Computed values

crystal, symmetry, functional, density [g/cm3], energy relative to the most stable decomposition products [meV/atom], cohesive energy [eV per atom]
trigonal Li₆AlCl₉, "P3̄1m, No. 162", r2SCAN+rVV10, 2.24, 27, 3.62